DFT results

[rev-vdW-DF2] amorphous SiO₂ surface with 4.1 OH groups per nm², band of the symmetric C-H stretch of CH3 bonded to N (2 modes per cell) at the reacting site before the step O-H* + (O)2Hf(NEtMe)2* → (O)3Hf(NEtMe)* + HNEtMe (earlier: Hf(NEtMe)4 binds at O-H and loses NEtMe as HNEtMe, then the grafted group loses NEtMe as HNEtMe to another O-H), 1.5 nm² surface cell (remark: such values missed their lab check in r2SCAN+rVV10; one small patch, and a learned potential made the glass): intensity-weighted average harmonic wavenumber = 2875 cm⁻¹
[r2SCAN+rVV10] amorphous HfO2 with 6.7 OH per nm², band of the O-H stretch of weakly hydrogen-bonded OH bonded to two Hf (the higher in wavenumber of 2 such; 2 modes per cell) at the reacting site after the step O-H* + HfCl4 → O-HfCl3* + HCl, 1.2 nm² cell (remark: such values missed their lab check in r2SCAN+rVV10; one small patch, and a learned potential made the glass; the product may have lower forms): intensity-weighted average harmonic wavenumber = 3737 cm⁻¹, harmonic frequency ω of the deuterated analog (D for H) = 2720 cm⁻¹
[r2SCAN+rVV10] bare silicon (001) surface with a 2×1 reconstruction, band of the rock of GeH2 bonded to Ge (mixed with the rock of GeH2 bonded to two Ge; one mode per cell) at the reacting site after the step Ge2H6(g) → Ge2H5* + H* (at neighbouring atoms of two dimers in one row (bare Si and bare Ge)), 2.4 nm² surface cell (remark: the product may have lower forms): vibrational frequency in the harmonic approximation = 418 cm⁻¹, harmonic frequency ω of the deuterated analog (D for H) = 309 cm⁻¹